Simulation summary

| Compound | System | Functional | Remark | log10 of the upper limit to the rate constant in s⁻¹ at 300 °C in 100 Pa of N$_{2}$ |
|---|---|---|---|---|
| gas-phase reaction Al(N(CH3)2)(CH3)2 → Al(CH3)2 + N(CH3)2 | - | a collision-limit estimate on CCSD(T)//PBE0-D3(BJ) with Lindemann falloff | not checked against measurements | -17.2 |
| gas-phase reaction Ru(C6H6)(chd) → Ru(C6H6) + chd | chd: 1,3-cyclohexadiene | a collision-limit estimate on ωB97M-V//PBE0-D3(BJ) with Lindemann falloff | not checked against measurements; unsure, as CCSD(T) disagrees; the products need a change of spin | -9.9 |